cubic ordered In₀.₂₅Al₀.₇₅P (space group P-43m), K_In, alloy with an ordered atomic arrangement
functional: HSE06
remark: the host's gap may be too narrow
transition level ε(0/+) measured from the VBM: 0.57 eV
donor ionization energy (0/+): 1.83 eV
acceptor ionization energy (-/0): 0.99 eV
transition level ε(-/0) measured down from the CBM: 1.42 eV
transition level ε(2-/-) measured from the VBM: 1.39 eV
transition level ε(2-/-) measured down from the CBM: 1.01 eV

O_i defect in amorphous In-Ga-Zn oxide, cation ratio In:Ga:Zn = 3:1:2, site hosting a peroxo group at defect charge 0, one O having Zn and In neighbors at 1.93 and 2.44 Å respectively, its partner three In at 2.27, 2.31 and 2.32 Å
functional: HSE06 (relaxed in HSE06)
remark: a learned potential made the glass; not checked against measurements, and a related check on crystals missed; the RPA puts such levels lower in energy; one site in one model; includes a lasting rearrangement of the glass
transition level ε(2-/0) measured down from the CBM: 1.10 eV

Si(NH₂)₃-NH₂ + H₃O⁺ acid hydrolysis reaction in water (Si–N cleavage, silicon nitride cluster model), 4 extra explicit H2O, [etchant] = 1 M, associative alternative to the lowest pathway found
functional: PBE0-D3(BJ)/SMD//B3LYP-D4
remark: this method missed its lab check; a structure keeps a stray imaginary mode; ωB97M-V's Si-N barriers are far below those from measured etch rates
largest free energy barrier at 25 °C measured from the reactants or any preceding minimum: 39.7 kJ mol⁻¹

a 3-atom Au cluster on TiN(111), with a full layer of F in the places of the next N, lowest form found, unreacted with the surface
functional: PBEsol
remark: the same calculation in r2SCAN+rVV10 missed its lab check; the intact adatom is only metastable; rests on an intact structure that is metastable against reacting with the surface; an idealized termination
Eb = [n E_adatom/slab − E_cluster/slab − (n − 1) E_slab]/n: 1.21 eV
adatom detachment energy (one atom, final state an isolated adatom): 1.43 eV